rVV10 run on FeNb2Te5S in No. 8 (remark: doubtful: the cell and its end members may not have kept one structure) finished: energy of mixing ΔE_mix (reference states: FeNb2S6 and FeNb2Te6, both in space group C2/m) = 25.46 meV atom⁻¹
HSE run on Y2Sc2GaN5 in R3m, neutral N interstitial, 30-atom cell finished: theoretical largest E_g near the Fermi energy = 0.521 eV, theoretical energy separation between the highest filled and lowest empty states = 0.000 eV
r2SCAN+D3(BJ)-ATM run on HfMoO4 in No. 141, (110)-oriented surface, 5.3 Å film finished: highest spin magnetic moment among all atomic sites = 1.428 μB
TM run on Pt2Pd2Sn in No. 12, (110)-oriented surface, 10.2 Å film finished: DOS near E_F (about ±0.2 eV) = 0.795 states/eV per atom
HSE run on WMo2CrN4 in No. 187, point defect V_Mo^{×}, 32-atom cell, from the pure elements (remark: doubtful: it includes the strain energy of another functional's geometry) finished: formation energy = 0.55 eV
GGA-PBEsol run on ErH3 in No. 165, point defect V_H^{×} (9-fold site), 24-atom cell, Er-rich finished: formation energy = -0.61 eV
GGA-PBEsol run on Hf3RhCu2 in No. 123, (101)-oriented surface, 9.2 Å film finished: DOS near E_F (about ±0.2 eV) = 1.056 states/eV per atom
r²SCAN run on ScCuB in No. 63 finished: cell volume per atom = 12.5 Å³ per atom
GGA-PBEsol run on Y5Co2Pt in Fmmm, Ni substituting for Co, 1 in 8 finished: DOS near E_F (about ±0.4 eV) = 0.951 states/eV per atom
r²SCAN run on CoCuAl in No. 216, point defect Li_Cu, 1 in 16 finished: DOS near E_F (about ±0.4 eV) = 0.543 states/eV per atom, spin polarization near the Fermi level = -32.39 %, net magnetic moment of the simulation cell (spin only) = 27.33 μB, highest spin magnetic moment among all atomic sites = 1.804 μB
DFT-LDA run on Ba2GeBi5 in No. 107, point defect Ge_Bi^{×} (5-fold site), 32-atom cell, from the pure elements (remark: doubtful: it includes the strain energy of another functional's geometry) finished: formation energy = 0.71 eV
PET-OMAD-S (machine-learned potential) run on Ta4AlGe in No. 97 finished: Voigt–Reuss–Hill shear modulus = 91.88 GPa, polycrystalline Young's modulus (Hill) = 236.4 GPa, elastic stiffness coefficient c11 = 271.4 GPa, elastic stiffness coefficient c12 = 158.5 GPa, elastic stiffness coefficient c13 = 128.2 GPa, elastic stiffness coefficient c33 = 287.5 GPa